| crystal | space group | case | method | result |
|---|---|---|---|---|
| ordered Sc0.5In0.5N | R-3m, rhombohedral | +2.4% biaxial strain parallel to (0001) | r2SCAN | unit cell dimension a 3.344 Å; c lattice constant 15.49 Å; mass density 6.236 g/cc; mean nearest-neighbour distance 2.306 Å; minimum first-shell coordination distance d_min of Sc 2.290 Å; longest Sc bond length in the first coordination shell 2.290 Å |
| ordered Zn0.25Cd0.75Te0.75Se0.25 | R3m, rhombohedral | - | PBEsol0 | computed electronic band gap 2.0 eV |
| Pb3GeSe4 | P4/mmm, tetragonal | constrained to the Pb3SnSe4 lattice | HISS | computed minimum vertical band gap 0.787 eV |
| CoGe2N2S2 | C2/m, monoclinic | at a pressure of 2 GPa | rVV10 | atomic volume 14 Å^3/atom |